Simulation summary

[SevenNet-0 (machine-learned potential)] Mg4Cd6SeS3Te6 in C2: E_form = -0.70 eV per atom
[DFT-PBEsol] Zr3MnAl3Si2 in P-62m, neutral Zr vacancy, 27-atom cell: DOS within ~0.4 eV of EF = 0.560 states/eV per atom, spin polarization near EF = -8.81 %, total spin moment per cell = 1.113 Bohr magnetons, maximum local spin moment = 1.557 Bohr magnetons
[r2SCAN+rVV10] B2 CoGa, Pd_Co defect, 1 in 16: DOS within ~0.4 eV of EF = 0.490 states/eV per atom, spin polarization near EF = 15.54 %, total spin moment per cell = 7.972 Bohr magnetons, maximum local spin moment = 0.848 Bohr magnetons
[DD-r2SCANH] In2Ge2O7 in Fd-3m, P_In defect, 1 in 8: computed maximum bandgap in the neighbourhood of the Fermi energy = 3.367 eV, computed HOMO-LUMO gap = 3.367 eV; vs lab value: undoped In2Ge2O7 (C2/m): band gap = 4.43 eV